crystal & symmetry & theory & E$_{surf}$ for the lowest-energy termination of the most easily formed face [J m-2] & work function Φ for the most stable facet and termination [eV] \\
\hline
AsSc$_{3}$Te$_{2}$ & R$\bar{3}$m & r2SCAN & 0.67 & 3.86 \\